| crystal | space group | case | method | result | experiment |
|---|---|---|---|---|---|
| Zn2In2O5 | R3m | (11-20) slab, 6.9-Å-thick slab | DFT-PBEsol | computed electronic band gap 0.88 eV | Zn2In2O5 (phase not stated): band gap 2.9 eV (3.6e+20 carriers per cm³) |
| PtAg3 | R-3m | (11-20) slab, 7.0-Å-thick slab | EAM (force field) | E_surf 1.38 J/m² | - |
| NbW | P4/nmm | (001) surface, 19.4 Å film | DFT-r2SCAN | vacuum work function 3.91 eV | - |
| TiCoNiCu | P4mm | - | DFT-HSE06 | computed electronic band gap 0.00 eV | - |
| CrIn2Se4 | Imma | neutral In_Se (next to 2 Cr and 2 In), 28 atoms per supercell, pure elements as reference | PET-OMat-S (machine-learned potential) | formation energy E_f 1.78 eV | - |
| GaAl4PAs4 | Cm | (010) slab, 4.0-Å-thick slab | DFT-PBEsol | E_surf 0.68 J/m² | - |
| KRbU2O6 | Fm-3m | - | DFT-PBEsol | V/N 15.9 Å³ per atom | - |
| MgIn2Ga | I-4m2 | - | DFT-PBEsol | computed electronic band gap 0.00 eV | - |